| crystal | space group | functional | mean atomic volume [Å^3/atom] |
|---|---|---|---|
| HfFe$_{2}$ | Fd$\bar{3}$m | GGA-PBEsol | 13.6 |